First-principles data

1. nickel monosilicide (NiSi) in Pmmn: r2SCAN (remark: doubtful: it includes the strain energy of another functional's geometry) structural energy difference relative to the Pnma form 61.01 meV/atom
2. platinum silicide (PtSi) in Pm3̄m: r2SCAN (remark: doubtful: it includes the strain energy of another functional's geometry) structural energy difference relative to the Pnma form 540.1 meV/atom
3. SrSi2-type barium disilicide: PBE+D3(BJ) (remark: doubtful: it includes the strain energy of another functional's geometry) structural energy difference relative to the Pnma form -34.54 meV/atom
4. barium chloride (BaCl₂) in P3̄m1: RPBE+D3 (remark: doubtful: it includes the strain energy of another functional's geometry) structural energy difference relative to the Pnma form 112.7 meV/atom
5. nickel germanide (NiGe) in F4̄3m: PBE (remark: doubtful: it includes the strain energy of another functional's geometry) structural energy difference relative to the Pnma form 584.6 meV/atom
6. PdGe in P63/mmc, started as NiAs type: PBEsol (remark: doubtful: it includes the strain energy of another functional's geometry) structural energy difference relative to the Pnma form 99.69 meV/atom
7. germanium difluoride (GeF₂) in Fm3̄m: PBE (remark: doubtful: it includes the strain energy of another functional's geometry) structural energy difference relative to the Pnma form 119.7 meV/atom
8. Ni2In-type calcium hydride: r2SCAN structural energy difference relative to the Pnma form 60.92 meV/atom